DFT results

According to rev-vdW-DF2, Ga2TeS in P3m1 (P3m1 order with 17% unlike pairs) has a ΔE relative to the P3̄m1 ordered structure (0% unlike pairs) of 0.385 meV/atom.